Computed values

| formula | case | theory | remark | result |
|---|---|---|---|---|
| a free-standing (112) film of 6 cation layers cut from anatase (I41/amd) TiO2 | with 1 HCl taken up on each face per 29 Å² cell | HSE06 on r2SCAN+rVV10 geometries | not checked against measurements | γ_surf (mean of both faces, relative to the crystal and free HCl at 0 K) 0.32 J/m²; E_ads per HCl on the clean slab (negative if exothermic) -1.003 eV |
| unsupported 6-cation-layer Hf0.5Zr0.5O2 (001) slab cleaved from the antipolar Pbca phase | indexed on a 10.0 × 5.2 × 5.1 Å cell, Hf and Zr in alternate planes, at +1.5% biaxial strain, bare | PBEsol on r2SCAN+rVV10 geometries | not checked against measurements | γ_surf (mean of both faces, relative to the equally strained crystal) 1.69 J/m²; total energy minus that of the strain-free bulk P21/c structure 540.8 meV per cation; E_bulk(parent crystal, same strain) − E_bulk(monoclinic P21/c, unstrained) 65.9 meV per cation; vacuum-level difference ΔE_vac between the two sides (absolute value) 0.01 eV |